DFT results

Calculations on Ni_In in bixbyite diindium trioxide (charge -1, spin 1, on the In site with 6 O at a mean 2.18 Å, about S6 symmetry, nucleus: In with 6 O at 2.17 to 2.19 Å, 5.08 Å from the atom with the most spin, mean of 6 alike) with PBEsol on HSE06 geometries yield a quadrupolar coupling constant C_Q of ¹¹⁵In of 146 MHz and a ∫(ρ↑ − ρ↓) dV over the atom's Voronoi cell of -0.001 electrons.
Calculations on Sn on Ga's site next to a vacancy of Zn in InGaZnO4 (space group P2/m) (Ga and Zn ordered in rows, charge 0, spin 1/2, about C1 symmetry, nucleus: In with 6 O at 2.13 to 2.22 Å, 2.22 Å from the atom with the most spin, the higher in isotropic coupling's size of 2 such) with PBEsol on HSE06 geometries (remark: this charge is never the stable one) yield a quadrupolar coupling constant C_Q of ¹¹⁵In of 190 MHz and a ∫(ρ↑ − ρ↓) dV over the atom's Voronoi cell of -0.003 electrons.